* rhombohedral bismuth antimonide in R3m: RPA@r2SCAN mixing enthalpy (reference states: Bi and Sb, both in space group R-3m) -8.594 meV atom⁻¹